Calculated properties

P substituting for Al at the Σ9 (221)[1-10] symmetric tilt grain boundary in CsCl-type NiAl, one solute per 0.74 nm² of GB, occupying the Al site that is most compressed
functional: r2SCAN meta-GGA
remark: not checked against measurements
segregation energy from a substitutional site in bulk NiAl (negative if bound): -0.04 eV

Al (space group Fm-3m), Cu on Al's site at the intrinsic stacking fault on (111), relative to its site in the bulk
functional: RPBE on rescaled r2SCAN geometries (VASP)
remark: not checked against measurements
site energy (1.2 Å from the fault's middle, in hexagonal stacking): 0.041 eV
site energy (3.5 Å from the fault's middle, in cubic stacking): 0.038 eV
site energy (5.8 Å from the fault's middle, in cubic stacking): -0.022 eV

gaseous SiH3(CF3), name: (trifluoromethyl)silane
functional: ωB97X-D3(BJ)
Hirshfeld charge on the Si atom: 0.32 e
Hirshfeld charge on each H atom: -0.05 e
Hirshfeld charge on the trifluoromethyl ligand: -0.16 e

the gas-phase ion-pair formation e⁻ + GeCl3(OCH2CF3) → GeCl2(OCH2CF3)⁺ (rearranged) + Cl⁻ + e⁻
functional: B2GP-PLYP-D3(BJ)//ωB97X-D3(BJ)
remark: not checked against measurements
thermochemical threshold energy at 0 K: 8.25 eV

C1 Ta1 (space group Fm-3m, No. 225), Co replacing C
functional: PBEsol on r2SCAN geometries
remark: not checked against measurements
solution energy (against bulk Co and diamond): 2.78 eV

atomic H adsorbed on Rh(111) precovered with 1.3 acac per nm², 1.57 nm² cell, acac: acetylacetonate
functional: optB88-vdW//rev-vdW-DF2
remark: the same calculation in rev-vdW-DF2 missed its lab check on clean surfaces; the clean surface's cell may differ in width
change in adsorption energy from the clean surface (positive if weaker): 0.01 eV

ordered Hf0.5Zr0.5O2 (space group Pc, No. 7), Al replacing Hf adjacent to H at an interstitial site, ordered alloy, lowest-energy configuration for each charge state
functional: DD-r2SCAN
remark: not checked against measurements
relaxation volume (charge -2, Fermi level at the valence band top): 1.5 Å³
relaxation volume (charge -2, Fermi level at the conduction band bottom): -2.9 Å³
slope of the formation energy with tensile biaxial strain in the (001) plane (charge -2, Fermi level at the valence band top): 40 meV/%
slope of the formation energy with tensile strain under uniaxial stress along [100] (charge -2, Fermi level at the valence band top): 15 meV/%

amorphous In-Zn-O with In:Zn = 1:3, Zn atom (bonded to 3 O; to 4 O without the defect; 2.98 Å from the defect) at interstitial H (charge -1; as a hydroxyl; nearest metals In at 2.3 Å, Zn at 2.4 Å, Zn at 2.6 Å, In at 2.7 Å and Zn at 2.7 Å)
functional: r2SCAN meta-GGA
remark: not checked against measurements; a learned potential made the glass; it may ionize in a larger cell; metals trap two of the electrons, and in HSE06 such forms are almost never as stable as charge +1; without the cell's charged background, about 0.2 eV higher per unit of positive charge; with the core hole its sign may differ
initial-state Zn 1s binding-energy shift (relative to its element's mean in the defect-free film): 0.78 eV
initial-state Zn 1s binding-energy shift (relative to the same atom without the defect): 0.50 eV

single F-for-O substitution in an amorphous oxide with cation composition In:Ga:Zn = 1:2:1, at an O position whose bonds measured 1.85 and 1.86 Å to Ga and 2.22 Å to In before the defect was introduced
functional: r2SCAN meta-GGA
remark: a learned potential made the glass; not checked against measurements; one site in one model
reaction energy of filling the O vacancy (negative if favourable) (from ½F2, charge 0 when empty and +1 when filled, Fermi level at the conduction band minimum): -5.23 eV
reaction energy of filling the O vacancy (negative if favourable) (from ½F2, charge +2 when empty and +1 when filled, Fermi level at the conduction band minimum): -4.13 eV

4-layer stack of H-MoTe2 in AbA BaB AbA BaB stacking, sites labeled bottom to top, uppercase for anions and lowercase for cations
functional: HSE06 on r2SCAN+rVV10 geometries
remark: not checked against measurements
calculated band gap: 1.31 eV

Al3 Zr1 (space group I4/mmm, No. 139), antisite disorder, D023 phase, LRO parameter η = 0.00, with 1 fully ordered and 0 fully disordered, no thermal vibrations, isotropic average
functional: LDA + Kubo-Greenwood on PBEsol geometries
remark: not checked against measurements; the lattice partly rebuilt itself on relaxing; a cell changed shape, which a film might not allow
residual resistivity: 129 μΩ cm

planar-constrained hexagonal h-GaN with 8.33% of the cations replaced by Dy, zero pressure, one Ga44Dy4N48 SQS
functional: HSE06 on r2SCAN+rVV10 geometries
remark: not checked against measurements; 4f levels left out
highest filled level relative to the wurtzite phase's (aligned at the anions): 0.61 eV
lowest empty level relative to the wurtzite phase's (aligned at the anions): -0.05 eV